Simulation summary

SOGGA gives a neutral As vacancy (site 2 of 2) in Ca8As5S (I-4) (28-atom cell, from the pure elements) (remark: doubtful: it includes the strain energy of another functional's geometry) a ΔEf of 1.50 eV. DFT (LDA) gives the (100) surface of K2MgH3F (Immm) (9.9 Å film) (remark: doubtful: it includes the strain energy of another functional's geometry) a surface energy of 0.50 J m⁻². DFT-PBEsol predicts that the Nb2WCrC2(110) surface (P4mm, no. 99) (6.7 Å slab) has a N(E) within ~0.2 eV of EF of 0.640 states/eV per atom. HISS+SOC predicts that the ordered In0.4Ga0.6P0.4Sb0.6(010) surface (Cm, no. 8) (4.2 Å slab) has a calculated minimum direct band gap of 2.366 eV. r2SCAN+D3(BJ) gives a neutral missing Se atom (site 2 of 4) in HfZr2TaSe8 (C2/m, no. 12) (24-atom simulation cell) a N(E) within ~0.4 eV of EF of 0.466 states/eV per atom. DFT-PBEsol gives the ordered In0.2Ga0.8As0.8Sb0.2(010) surface (Imm2, no. 44) (8.3 Å slab) an EA of 4.00 eV. DFT-r2SCAN predicts that Sc3ZrO (Cm, no. 8) has a N(E) within ~0.4 eV of EF of 1.026 states/eV per atom, a GH of 45.81 GPa, a Young's modulus (Voigt–Reuss–Hill average) of 117.1 GPa, a VRH Poisson's ratio of 0.279, a longitudinal sound speed in the polycrystalline material of 5.967 km s⁻¹ and a polycrystalline shear wave velocity of 3.306 km s⁻¹. mBEEF predicts that ordered LaAl2Sn1.5Si0.5 (Amm2, no. 38) (remark: doubtful: the cell and its end members may not have kept one structure) has a ΔE_mix vs. I4/mmm LaAl2Si2 and I4/mmm LaAl2Sn2 of 9.007 meV/atom.